Simulation summary

amorphous oxide with a metal composition of In:Ga:Zn = 3:2:1, O atom (bonded to 3 In and 1 Zn; 3.24 Å from the defect) at interstitial H (charge -1; as a hydroxyl; nearest metals Ga at 2.4 Å, Ga at 2.5 Å, Zn at 2.5 Å, In at 2.7 Å and In at 2.7 Å)
functional: DFT-r2SCAN
remark: such values missed their lab check; a learned potential made the glass; it may ionize in a larger cell; metals trap two of the electrons, and in HSE06 such forms are almost never as stable as charge +1
¹⁷O NMR quadrupolar coupling parameter C_Q: 2.12 MHz
EFG asymmetry parameter η: 0.72